With r2SCAN meta-GGA, we obtain for an O atom (bonded to 1 In and 2 Ga; 3.85 Å from the defect) at an O vacancy (charge 0; the missing O was bonded to 2 Ga and 2 Zn; nearest metals Ga at 1.5 Å, Ga at 1.6 Å, Zn at 2.5 Å, Zn at 3.3 Å and Zn at 3.6 Å) in InGaZnO₄ (amorphous, low density, 5.24 g/cm³) (remark: not checked against measurements; a learned potential made the glass; with the core hole its sign may differ) an initial-state O 1s core-level binding energy shift relative to the O average in the defect-free film of 0.00 eV and a change in the atom's initial-state O 1s binding energy on introducing the defect of -0.18 eV.